Task: estimate the PBEsol result for the (100) surface of Ga3Al2Sb5 (C2) (9.7 Å film).
Answer: mean distance to the closest neighbouring atom 2.689 angstrom, extent of the slab's atomic coordinates along the surface normal 8.426 angstrom and minimum distance between any two atoms 2.646 angstrom

Q: What does PBEsol give for the (101) surface of NiGe4 (P4/nbm) (5.7 Å film)?
A: The mean distance to the closest neighbouring atom is 2.354 angstrom, the extent of the slab's atomic coordinates along the surface normal is 4.371 angstrom and the minimum distance between any two atoms is 2.305 angstrom.

Q: What does r²SCAN give for an Ir3Ru2Zn(101) slab (P4/mmm) (13.1 Å film)?
A: The mean distance to the closest neighbouring atom is 2.610 angstrom, the extent of the slab's atomic coordinates along the surface normal is 12.03 angstrom and the minimum distance between any two atoms is 2.544 angstrom.

Q: What does r²SCAN give for a CuGa2LaZn(100) slab (I-4m2) (4.3 Å film)?
A: The mean distance to the closest neighbouring atom is 2.575 angstrom, the extent of the slab's atomic coordinates along the surface normal is 2.509 angstrom and the minimum distance between any two atoms is 2.435 angstrom.